Computed values

an O vacancy near the interface of Al2O3 on In0.5Ga0.5As(110) (0.3 Å into the amorphous Al2O3 from interface 1, the upper (110) face of In0.5Ga0.5As against Al2O3) was studied in TASK (remark: one site in one model; one charge is only metastable; includes a wider rearrangement of the stack; the carrier is trapped on other atoms nearby; the same calculation in HSE06 missed its lab check), where its transition level above valence band of In0.5Ga0.5As (+1/0) equals -0.21 eV. Within TASK, a near-interface V_In in a pseudomorphic In0.5Ga0.5As/InP(001) heterostructure (3.7 Å into the InP from interface 1, at a site bonded to 4 P) (remark: one site in one model; a metastable level in HSE06; the defect moves or rebonds away from this site; the same calculation in HSE06 missed its lab check) is found to have a transition level above valence band of In0.5Ga0.5As (+1/0) of 0.56 eV.